Formula  Symmetry  System  Functional  Remark  Segregation energy at the site closest to the fault plane (negative = bound) [eV]  ΔE_seg (most favorable site near the fault, negative = segregation favored) [eV]
ruthenium (Ru)  No. 225  Al on Ru's site at the intrinsic stacking fault on (111)  r2SCAN (VASP)  not checked against measurements; the reference site may not be converged  0.300  -0.081